DFT results

formula & space group & system & theory & remark & spin-up minus spin-down electron count in the atom's Voronoi cell [electrons] \\
\hline
HfO2 & Pca21 & Sr on Hf's site next to a vacancy of O, charge +1, spin 1/2, on the O site with 3 Hf at a mean 2.10 Å, about C1 symmetry, nucleus: Hf with 7 O at 2.07 to 2.23 Å, 2.07 Å from the atom with the most spin & r2SCAN on HSE06 geometries & this charge is never the stable one; the electron may be partly the host's own & -0.006 \\